DFT results

## trigonal Ba$_{2}$Ca$_{7}$ (space group P-31m)
OFR2 results
remark: doubtful: it includes the strain energy of another functional's geometry
E$_{f}$: 0.04 eV atom⁻¹

## tetragonal Sc$_{5}$Zn$_{4}$Al (space group P4/mmm)
r²SCAN+rVV10 results
E$_{f}$: -0.44 eV atom⁻¹

## monoclinic CsTlCu$_{2}$Ti$_{2}$Se$_{6}$ (space group Pm)
PET-OMAD-S (machine-learned potential) results
E$_{f}$: -0.86 eV atom⁻¹

## Sc5PBiAs3 (space group Imm2)
PBEsol results
E$_{f}$: -1.26 eV atom⁻¹

## tetragonal Ni$_{8}$Pd$_{2}$AlGa$_{5}$ (space group I4/mmm)
PET-OMat-S (machine-learned potential) results
E$_{f}$: -0.40 eV atom⁻¹

## monoclinic Cd$_{2}$Hg$_{3}$STe$_{4}$ (space group Cm)
PBEsol results
E$_{f}$: -0.25 eV atom⁻¹

## BaBiSbB2O7 (space group R3)
HSE06 results
E$_{f}$: -2.14 eV atom⁻¹

## orthorhombic MoW$_{3}$Pt$_{8}$ (space group Immm)
PBEsol results
E$_{f}$: -0.18 eV atom⁻¹

## tetragonal PdAsO$_{4}$ (space group I4$_{1}$md)
LDA results
remark: doubtful: it includes the strain energy of another functional's geometry
E$_{f}$: -0.99 eV atom⁻¹

## Ta$_{2}$S, sheet
LDA results
E$_{f}$: -0.66 eV atom⁻¹

## orthorhombic Ba$_{2}$SrAg (space group Pnma)
MS-PBEl results
remark: doubtful: it includes the strain energy of another functional's geometry
E$_{f}$: -0.14 eV atom⁻¹

## tetragonal Rb$_{2}$PdH$_{4}$ (space group P4$_{2}$/mnm)
r²SCAN+D3(BJ) results
E$_{f}$: -0.35 eV atom⁻¹